Computed values

1. AgCo (space group P-3m1): PBEsol+DMFT largest persistent d-electron local moment in the paramagnet 1.711 μ_B, maximum instantaneous local moment of a d shell 1.900 μ_B
2. WMoBaO6 (space group P312): PBEsol+DMFT largest persistent d-electron local moment in the paramagnet 1.706 μ_B, maximum instantaneous local moment of a d shell 2.108 μ_B
3. Co3FeMg2 (space group R-3m), neutral iron vacancy, supercell of 24 atoms: PBEsol+DMFT largest persistent d-electron local moment in the paramagnet 1.896 μ_B, maximum instantaneous local moment of a d shell 2.366 μ_B
4. lakargiite (ZrCaO3), titanium incorporated on the calcium sublattice, substitution level 1/8: PBEsol+DMFT largest persistent d-electron local moment in the paramagnet 1.905 μ_B, maximum instantaneous local moment of a d shell 2.025 μ_B
5. PtPd3Co4 (space group Cm): PBEsol+DMFT largest persistent d-electron local moment in the paramagnet 1.565 μ_B, maximum instantaneous local moment of a d shell 1.877 μ_B, quasiparticle mass enhancement 1/Z 3.956
6. Co2Pt2NiAl (space group P4mm): PBEsol+DMFT largest persistent d-electron local moment in the paramagnet 1.390 μ_B, maximum instantaneous local moment of a d shell 1.824 μ_B, quasiparticle mass enhancement 1/Z 2.496
7. Ni4PtHf (space group F-43m), neutral hafnium vacancy, supercell of 24 atoms: PBEsol+DMFT largest persistent d-electron local moment in the paramagnet 0.287 μ_B, maximum instantaneous local moment of a d shell 1.037 μ_B
8. CoIr (space group P-6m2), (11-20) slab, d_slab = 6.6 Å: PBEsol+DMFT largest persistent d-electron local moment in the paramagnet 1.579 μ_B, maximum instantaneous local moment of a d shell 1.905 μ_B, quasiparticle mass enhancement 1/Z 3.162